Computed values

According to r2SCAN meta-GGA, orthorhombic V6SiC4 in Cmcm, no. 63 has a lightness in the CIE L*a*b* color space of 76, an a* (CIELAB colour) of 1, a yellowness (b*) of 3 and a chroma in the CIE L*a*b* colour space of 4.
According to r2SCAN meta-GGA, orthorhombic Ni4PtCu in Cmmm, no. 65 has a lightness in the CIE L*a*b* color space of 86, an a* (CIELAB colour) of 2, a yellowness (b*) of 6 and a chroma in the CIE L*a*b* colour space of 6.
At the r2SCAN meta-GGA level, Ti4GaC2Sb in P-6m2 shows a lightness in the CIE L*a*b* color space of 76, an a* (CIELAB colour) of 1, a yellowness (b*) of 11 and a chroma in the CIE L*a*b* colour space of 11.
According to r2SCAN meta-GGA, rhombohedral La6RhIr2N in R3, no. 146 has a lightness in the CIE L*a*b* color space of 72, an a* (CIELAB colour) of -2, a yellowness (b*) of 1 and a chroma in the CIE L*a*b* colour space of 3.
At the r2SCAN meta-GGA level, monoclinic Rh3Ir2 in P2_1/m, no. 11 shows a lightness in the CIE L*a*b* color space of 92, an a* (CIELAB colour) of -1, a yellowness (b*) of 2 and a chroma in the CIE L*a*b* colour space of 2.
At the r2SCAN meta-GGA level, Mo2Pd3Pt4 in C2/m shows a lightness in the CIE L*a*b* color space of 86, an a* (CIELAB colour) of -3, a yellowness (b*) of -2 and a chroma in the CIE L*a*b* colour space of 3.
At the r2SCAN meta-GGA level, orthorhombic CaPd6In5 in Cmmm, no. 65 shows a lightness in the CIE L*a*b* color space of 74, an a* (CIELAB colour) of 3, a yellowness (b*) of 4 and a chroma in the CIE L*a*b* colour space of 5.
At the r²SCAN+U+rVV10 level, rhombohedral MnTeF2 in R-3m, no. 166 shows a lightness in the CIE L*a*b* color space of 67, an a* (CIELAB colour) of 18, a yellowness (b*) of -16 and a chroma in the CIE L*a*b* colour space of 24.
According to r²SCAN+rVV10, tetragonal LaSbOSe2 in P4/nmm, no. 129 has a lightness in the CIE L*a*b* color space of 74, an a* (CIELAB colour) of -3, a yellowness (b*) of 3 and a chroma in the CIE L*a*b* colour space of 4.
At the r2SCAN meta-GGA level, tetragonal Ba2ZnIn in P4/mmm, no. 123 shows a lightness in the CIE L*a*b* color space of 83, an a* (CIELAB colour) of -2, a yellowness (b*) of 2 and a chroma in the CIE L*a*b* colour space of 3.
According to r2SCAN meta-GGA, Ti4RhCu in P4/mmm has a lightness in the CIE L*a*b* color space of 83, an a* (CIELAB colour) of -5, a yellowness (b*) of 6 and a chroma in the CIE L*a*b* colour space of 8.
According to r2SCAN meta-GGA, Sr3MgZn in Cmcm has a lightness in the CIE L*a*b* color space of 79, an a* (CIELAB colour) of 8, a yellowness (b*) of 3 and a chroma in the CIE L*a*b* colour space of 9.
According to r2SCAN meta-GGA, tetragonal Ti2Ni9Sn in P4/mmm, no. 123 has a lightness in the CIE L*a*b* color space of 84, an a* (CIELAB colour) of 1, a yellowness (b*) of 1 and a chroma in the CIE L*a*b* colour space of 2.
At the r2SCAN meta-GGA level, tetragonal Ca2Ni3CuGe4 in P-4m2, no. 115 shows a lightness in the CIE L*a*b* color space of 79, an a* (CIELAB colour) of 2, a yellowness (b*) of 15 and a chroma in the CIE L*a*b* colour space of 15.
According to r2SCAN meta-GGA, hexagonal MoCrGaC in P-6m2, no. 187 has a lightness in the CIE L*a*b* color space of 74, an a* (CIELAB colour) of 3, a yellowness (b*) of 0.00 and a chroma in the CIE L*a*b* colour space of 3.
At the r2SCAN meta-GGA level, hexagonal BaIr2Ga9 in P6/mmm, no. 191 shows a lightness in the CIE L*a*b* color space of 82, an a* (CIELAB colour) of 0.00, a yellowness (b*) of 1 and a chroma in the CIE L*a*b* colour space of 1.
At the r2SCAN meta-GGA level, tetragonal Sc2Ni6C in P4/mmm, no. 123 shows a lightness in the CIE L*a*b* color space of 79, an a* (CIELAB colour) of 1, a yellowness (b*) of 8 and a chroma in the CIE L*a*b* colour space of 8.
According to r²SCAN+rVV10, tetragonal Ba2RhBiN in P4/mmm, no. 123 has a lightness in the CIE L*a*b* color space of 73, an a* (CIELAB colour) of -2, a yellowness (b*) of 8 and a chroma in the CIE L*a*b* colour space of 8.
According to r2SCAN meta-GGA, Mg3Ir3Zn2B in P-62m has a lightness in the CIE L*a*b* color space of 75, an a* (CIELAB colour) of 1, a yellowness (b*) of 1 and a chroma in the CIE L*a*b* colour space of 2.
At the r2SCAN meta-GGA level, cubic ZrIrPdSn in F-43m, no. 216 shows a lightness in the CIE L*a*b* color space of 74, an a* (CIELAB colour) of -1, a yellowness (b*) of 4 and a chroma in the CIE L*a*b* colour space of 4.
According to r2SCAN meta-GGA, Y3Sc3IrSi2 in P-62m has a lightness in the CIE L*a*b* color space of 71, an a* (CIELAB colour) of 0.00, a yellowness (b*) of 1 and a chroma in the CIE L*a*b* colour space of 1.
According to r2SCAN meta-GGA, tetragonal Ba2Ag4Zn3Al in P-4m2, no. 115 has a lightness in the CIE L*a*b* color space of 89, an a* (CIELAB colour) of -2, a yellowness (b*) of 2 and a chroma in the CIE L*a*b* colour space of 3.
According to r2SCAN meta-GGA, orthorhombic Ba3Zn11 in Immm, no. 71 has a lightness in the CIE L*a*b* color space of 82, an a* (CIELAB colour) of 1, a yellowness (b*) of 0.00 and a chroma in the CIE L*a*b* colour space of 1.
According to r2SCAN meta-GGA, Ni4IrPd3 in I4/mmm has a lightness in the CIE L*a*b* color space of 87, an a* (CIELAB colour) of 1, a yellowness (b*) of 4 and a chroma in the CIE L*a*b* colour space of 4.
At the r2SCAN meta-GGA level, tetragonal Ti4CrGa3 in I4/mmm, no. 139 shows a lightness in the CIE L*a*b* color space of 80, an a* (CIELAB colour) of 1, a yellowness (b*) of 1 and a chroma in the CIE L*a*b* colour space of 1.
At the r2SCAN meta-GGA level, hexagonal HfZr2B6 in P6/mmm, no. 191 shows a lightness in the CIE L*a*b* color space of 77, an a* (CIELAB colour) of 0.00, a yellowness (b*) of 2 and a chroma in the CIE L*a*b* colour space of 2.
At the r2SCAN meta-GGA level, orthorhombic Ba5Au6 in Cmmm, no. 65 shows a lightness in the CIE L*a*b* color space of 70, an a* (CIELAB colour) of 8, a yellowness (b*) of 5 and a chroma in the CIE L*a*b* colour space of 10.
At the r2SCAN meta-GGA level, trigonal CsRbAlF6 in P3m1, no. 156 shows a lightness in the CIE L*a*b* color space of 24, an a* (CIELAB colour) of -17, a yellowness (b*) of 1 and a chroma in the CIE L*a*b* colour space of 17.
According to r²SCAN+rVV10, Ba2NiAs3 in Fmmm has a lightness in the CIE L*a*b* color space of 71, an a* (CIELAB colour) of -3, a yellowness (b*) of 6 and a chroma in the CIE L*a*b* colour space of 7.
According to r2SCAN meta-GGA, tetragonal Sr2Ni4AlGe3 in P-4m2, no. 115 has a lightness in the CIE L*a*b* color space of 80, an a* (CIELAB colour) of 0.00, a yellowness (b*) of 15 and a chroma in the CIE L*a*b* colour space of 15.
At the r2SCAN meta-GGA level, orthorhombic ErPdSn in Pnma, no. 62 shows a lightness in the CIE L*a*b* color space of 73, an a* (CIELAB colour) of 3, a yellowness (b*) of 9 and a chroma in the CIE L*a*b* colour space of 9.
At the r2SCAN meta-GGA level, tetragonal PtPb2 in I4/mcm, no. 140 shows a lightness in the CIE L*a*b* color space of 84, an a* (CIELAB colour) of 0.00, a yellowness (b*) of 3 and a chroma in the CIE L*a*b* colour space of 3.